tetragonal ZnAgZr4 (P4/mmm) by PBEsol -> density of electronic states g(E) within roughly 0.2 eV on either side of the Fermi level 0.829 states/eV per atom
FeAl5 (Pmma), (001) surface, 6.9 Å film by r²SCAN -> density of electronic states g(E) within roughly 0.2 eV on either side of the Fermi level 0.487 states/eV per atom
(0 1 0) monoclinic AuPtCa2 surface (P21/m), 6.6 Å film by r2SCAN+SOC -> density of electronic states g(E) within roughly 0.2 eV on either side of the Fermi level 0.487 states/eV per atom
YPd2Ga (Pnma), (110) surface, 7.6 Å film by WC -> density of electronic states g(E) within roughly 0.2 eV on either side of the Fermi level 0.533 states/eV per atom